Simulation summary

[r2SCAN+SOC] In₄AgMg₅ [P4/mmm]: ΔE_f = -0.15 eV per atom
[r2SCAN+SOC] SnInZr [Cmcm] (remark: doubtful: it includes the strain energy of another functional's geometry): ΔE_f = -0.43 eV per atom
[HSE06] Zn₂Hg₂S₃Se [Cm]: ΔE_f = -0.58 eV per atom
[PBEsol] VIrAl2 [Fm-3m]: ΔE_f = -0.56 eV per atom
[optPBE-vdW] CuFrAs [C2/m] (remark: doubtful: it includes the strain energy of another functional's geometry): ΔE_f = -0.26 eV per atom
[rev-vdW-DF2] PdPtSe₄ [C2/m]: ΔE_f = -0.29 eV per atom
[HSE06] InAlBAs3 [Pm]: ΔE_f = -0.13 eV per atom
[r2SCAN] Hf₆YLa₇ [Amm2]: ΔE_f = 0.17 eV per atom
[HSE06] Mg2Cd2SeTe3 [Pm]: ΔE_f = -0.86 eV per atom
[r2SCAN+SOC] ZrHfN [P3m1] (remark: doubtful: it includes the strain energy of another functional's geometry): ΔE_f = -1.36 eV per atom
[PBEsol] TaMo2CN2 [P-6m2]: ΔE_f = -0.73 eV per atom
[r2SCAN] Y₃Se₂S₂ [C2/m]: ΔE_f = -2.30 eV per atom
[SOGGA] LiCo6Ge6 [P6/mmm] (remark: doubtful: it includes the strain energy of another functional's geometry): ΔE_f = -0.38 eV per atom
[revTPSS] NbHfSe₃Te [Pm] (remark: doubtful: it includes the strain energy of another functional's geometry): ΔE_f = -0.97 eV per atom
[PET-OMat-S (machine-learned potential)] ordered GaP₀.₂₅Sb₀.₇₅ [P-43m]: ΔE_f = -0.17 eV per atom
[r2SCAN+D3(BJ)-ATM] AgYS₂ [P3m1]: ΔE_f = -1.63 eV per atom